Computed values

Formula & Theory & Initial-state Au-P bond length for the ligand that is lost [Å] & Total Wiberg-Mayer bond order to the leaving ligand & Relaxed bond stiffness (inverse compliance) of the bond being cleaved [N/m] & sum of Bader atomic charges over the leaving ligand in the reactant [e] & Vertical bond dissociation energy, electronic energy only [kJ mol⁻¹] \\
\hline
gas-phase reaction AuMe3(PF3) → AuMe3 + PF3 & PBE0-D3(BJ) & 2.263 & 0.45 & 168 & 0.21 & 142 \\